DFT results

DFT-r2SCAN gives manganese disilicide in I4/mmm (wavelength: 633, thickness: 10) a chroma C* of 4, a share of sunlight that a flat surface absorbs of 55 %, a transmittance of daylight through a film 10 nm thick of 23 %, a width of the hyperbolic range of photon energy of 0.00 eV and a contrast of the reflectance between polarisations at 633 nm of 5 points.